DFT results

Compound	Space group	System	Functional	Remark	Result
SNF	P-421c	at 1 GPa	HSE06+D3(BJ)	without LO-TO splitting	highest phonon wavenumber at q = 0 (without LO–TO splitting) 1214 cm^-1
tetragonal MoIr	No. 123	-	PBEsol	-	lowest zone-centre optic mode frequency (negative when imaginary) 143.3 cm^-1